DFT results

r2SCAN+rVV10 gives an isolated Ta adatom on Ir(111) under 1.5% biaxial compressive strain a shortest distance to an Ir atom at the most stable adsorption site of 2.39 Å, a had at the global-minimum site (zero at the clean surface's outermost atom) of 1.87 Å, a Bader charge at the most stable site of 1.22 e, a magnitude of the Hirshfeld atomic spin population N↑ − N↓ of the adatom at the minimum-energy site of 0.00 μ_B and a ΔE_hcp-fcc of -0.237 eV.